Simulation summary

[r2SCAN + harmonic transition-state theory] N dangling bond bonded to two Si, close to the interface of Si3N4 on (001) Si, 1.6 Å into the amorphous Si3N4 from interface 1, total charge 0, reaction: N-H → bare N + H in a nearby bond (remark: one path at one site in one model; the bonds that change differ from those named; the products have a lower arrangement; only H's modes are counted; no tunnelling; not checked against measurements): kr,H/kr,D at 125 °C = 1.8, kr,H/kr,D at 400 °C = 1.6
[r2SCAN + harmonic transition-state theory] a Ge dangling bond (backed by two Si and one Ge) near the interface of SiO2 on relaxed Si0.5Ge0.5(001), 0.5 Å into the Si0.5Ge0.5 from interface 2, total charge 0, reaction: Ge• + NH3 → Ge-NH2 + H (remark: one path at one site in one model; the bonds that change differ from those named; the released atom ends up bonded, not free; only H's modes are counted; no tunnelling; not checked against measurements): kr,H/kr,D at 125 °C = 2.1, kr,H/kr,D at 400 °C = 1.7
[r2SCAN + harmonic transition-state theory] As DB (backed by 2 Ga) near the Al2O3/GaAs(001) interface (As-terminated GaAs), 0.7 Å into the GaAs from interface 1, the upper As-terminated (001) face of GaAs against Al2O3, total charge +1, reaction: As-H + H in a bond of the channel → bare As + H2 (remark: one path at one site in one model; the bonds that change differ from those named; only one step of a longer route, starting from an intermediate; a lower spin state wasn't relaxed; only H's modes are counted, with one too many at the saddle; no tunnelling; not checked against measurements): kr,H/kr,D at 125 °C = 2.4, kr,H/kr,D at 400 °C = 1.8
[r2SCAN + harmonic transition-state theory] a Si dangling bond (backed by two Si and one Ge) near the interface of HfO2/SiO2 on Si0.5Ge0.5(001) strained to Si, 0.5 Å into the Si0.5Ge0.5 from interface 1, the upper (001) face of Si0.5Ge0.5 against SiO2, total charge +1, reaction: Si-H → bare Si + H in a nearby bond (remark: one path at one site in one model; the products have a lower arrangement; a carrier stays in the bands, so the reacting atoms have another charge; only H's modes are counted; no tunnelling; the same calculation in HSE06 missed its lab check): kr,H/kr,D at 125 °C = 2.0, kr,H/kr,D at 400 °C = 1.6
[r2SCAN + harmonic transition-state theory] Si(001)/SiO2 interface, Si dangling bond (backed by three Si, a centre of the Pb family) near the interface, 0.9 Å into the Si from interface 1, total charge 0, reaction: Si• + H2 → Si-H + H (remark: one path at one site in one model; the released atom ends up bonded, not free; the products have a lower arrangement; only H's modes are counted; no tunnelling; the same calculation in HSE06 missed its lab check): kr,H/kr,D at 125 °C = 4.5, kr,H/kr,D at 400 °C = 2.4